Calculated properties

Compound, Space group, System, Functional, Remark, Result
amorphous In-Zn oxide (In:Zn = 1:3), -, "Zn atom (bonded to 4 O; 2.42 Å from the defect) at interstitial H (charge -1; as a hydroxyl; nearest metals Zn at 2.3 Å, Zn at 2.4 Å, Zn at 2.5 Å, Zn at 2.5 Å and Zn at 2.5 Å)", HSE06 on r2SCAN geometries, "such values missed their lab check; a learned potential made the glass; it may ionize in a larger cell; metals trap two of the electrons, and in HSE06 such forms are almost never as stable as charge +1", ⁶⁷Zn quadrupolar coupling constant C_Q 17.3 MHz
corundum (Al₂O₃), -, "silicon–oxygen complex (Si(Al)–Oᵢ), charge -1, C1 symmetry, atom: the defect's Si, with 6 O as neighbours", DFT (r2SCAN), -, highest single-atom vibrational wavenumber with all other atoms frozen 662 cm-1; single-atom vibrational frequency along the axis of intermediate stiffness with all other atoms frozen 512 cm-1; Einstein-oscillator wavenumber ν̃_E for one atom vibrating along its axis of smallest force constant in an otherwise rigid lattice 465 cm-1
monoclinic ZrO₂, P2₁/c, "hafnium–nitrogen complex (Hf(Zr)–N(O)), charge 0, spin 1/2, on the O site with 3 Zr at a mean 2.09 Å, about C1 symmetry, nucleus: O with 3 Zr at 2.05 to 2.15 Å, 2.83 Å from the atom with the most spin", DD-PBE0 on HSE06 geometries, this charge is never the stable one, isotropic hyperfine interaction with the oxygen-17 nucleus -5.24 MHz; anisotropic part b of the ¹⁷O hyperfine interaction (A∥ = a_iso + 2b) -4.23 MHz; N↑ − N↓ in the atom's Voronoi cell 0.025 electrons
cubic Sc₂O₃, -, "platinum substitutional on scandium (Pt(Sc)), Wyckoff position 24d, 6 O neighbors, mean distance 2.12 Å, chemical potentials referenced to the elemental phases (Δμi = 0)", hybrid DFT (HSE06), a hybrid suits this metal reservoir poorly; not checked against measurements, formation energy at the VBM for charge state -1 12.34 eV; formation energy at the VBM for charge state -3 20.85 eV
reaction Al(CH3)2Cl* → Al(CH3)Cl* + CH3* on Al/Ni-terminated NiAl(110) precovered with 3.0 Me-amd per nm², -, "1.64 nm² cell, Me-amd: N,N'-dimethylacetamidinate", optB88-vdW//rev-vdW-DF2, the same calculation in rev-vdW-DF2 missed its lab check on clean surfaces' barriers, activation energy from the adsorbed reactant 0.92 eV
clean (110) facet of GaAs, -, "etch step *AsH2 + *AsH → *As + AsH3(g) (AsH3 forming from AsH2 and a neighbouring AsH; once the site has reacted with 3 HCl), cell area 1.35 nm²", HSE06-D3(BJ)//r2SCAN+rVV10, not checked against measurements; the initial surface may have a lower form; the product's form varies between like surfaces, "reaction energy (products separated) 2.23 eV; reaction energy with the products still on the surface, before desorption 1.16 eV"
4H-SiC, P63mc, "Be on Si's site next to Mg on Si's site, on the hexagonal site of Si and the hexagonal site of Si, net spin 1 μB at charge -1 and 0 μB at charge -2, in a metastable form at charge -2", DD-r2SCAN, the spin is unsure, trap level Et − Ev (−/2−) 1.29 eV; trap depth Ec − Et (−/2−) 2.22 eV
"missing O atom with N added, near the boundary of amorphous HfO₂ on amorphous In₂O₃", -, "2.0 Å deep in a-HfO₂, measured from interface 1", DFT (r2SCAN), one site in one model; a metastable level in HSE06; the same calculation in HSE06 missed its lab check, (0/-1) charge transition level above the VBM of amorphous In₂O₃ 1.09 eV
Si, -, "carbon–nitrogen complex (C(Si)–Nᵢ), total magnetic moment 1 μB for q = 0 and 0 μB for q = -1", HISS, such values missed their lab check, emission bandwidth at 0 K for hole capture by a center of charge -1 0.20 eV
α-cristobalite SiO2(101) with 4.9 single silanols per nm², -, "O atom (in CH3O3Zn; bonded to C, O and Zn) of the adsorbed product of the step O-ZnMe* + O3 → O-Zn(OOOMe)* (earlier: ZnMe2 binds at O-H and loses Me as CH4), coverage 0.61 per nm²", r2SCAN ΔSCF on r2SCAN+rVV10 geometries, "its lab check passed, but had no case like this; the product may have lower forms; less sure, as electrons probably drifted into a level that the hole pulls down", BE(O 1s) relative to E_vac of the surface prior to adsorption (single-line experimental calibration) 539.78 eV; O 1s BE shift from the substrate signal 1.81 eV; final-state contribution to the O 1s core-level shift relative to the substrate peak -0.45 eV
ZnInGaO₄, R3m, "silicon substitutional on indium (Si(In)), ordered approximant, net defect charge +1 e, 1×10²⁶ defects/m³, e-ph scattering omitted", HSE06 (partly with r2SCAN force constants) + T-matrix and Boltzmann transport, "the same calculation in r2SCAN missed its lab check on dopants that give free carriers; the defect's scattering is probably a little low; the real, disordered material conducts heat much less well", "avg. phonon-defect scattering rate (ΔIFC only, f = 0.5 THz) 0.0046 ns⁻¹"
amorphous In-Ga-Zn oxide (In:Ga:Zn = 2:3:1), -, "O atom (bonded to 2 In and 1 Zn; 3.23 Å from the defect) at an O vacancy holding one H (charge +1; as H on metal; the missing O was bonded to 2 Ga and 1 Zn; nearest metals Ga at 1.7 Å, Ga at 1.7 Å, Zn at 2.6 Å, Ga at 3.5 Å and Zn at 3.5 Å)", HSE06 on r2SCAN geometries, such values missed their lab check; a learned potential made the glass; includes a lasting rearrangement of the glass, electric quadrupole coupling constant C_Q of the O-17 nucleus 5.53 MHz
beta-Si3N4, P63/m, "C on N's site next to C on Si's site, in its lowest form at each charge", DD-r2SCAN, not checked against measurements, "relaxation volume in charge state -1 with the Fermi level at the valence band maximum -1.4 Å³; relaxation volume at charge -1, Fermi level at the bottom of the conduction band -3.7 Å³; dΔE_f/dε for (001) in-plane biaxial strain (positive in tension), q = -1, εF = 0 at the VBM -81 meV/%; rate of change of the formation energy with uniaxial-stress tensile strain along [100], q = -1, Fermi energy at the valence band edge, lowest value over orientations -77 meV/%; upper limit over orientations of the formation energy vs. tensile strain slope, uniaxial stress along [100], charge -1, Fermi energy at the valence band edge 46 meV/%"
"NH2 adsorbed on GaN(0001), with H on three in four of the top Ga atoms", -, "coverage 0.95 per nm², intact", rev-vdW-DF2//r2SCAN+rVV10, "not checked against measurements; the slab has an unscreened polarization field; at best metastable, as a reacted form is lower in r2SCAN+rVV10", "E_slab+ads − E_slab − E_ads,free -1.74 eV"
gold adatom on molybdenum (211), -, -, DFT-PBEsol, the same calculation in r2SCAN+rVV10 missed its lab check on barriers, "ΔE_hop, easy direction 0.247 eV"
Cl guest atoms at the symmetric (101̄3)[12̄10] tilt boundary of hcp Ru, -, "substitutional solute on the Ru site, 2.25 atoms nm⁻²", r2SCAN + Landauer transport, this method missed its lab check on pure metals' clean boundaries; may not be converged, change in specific resistance relative to the clean grain boundary 0.161 fΩ m²; areal resistance 0.480 fΩ m²; mean probability of electron backscattering at the interface 45.7 %; Landauer conductance per unit cross-sectional area 0.9536 ×10¹⁵ S/m²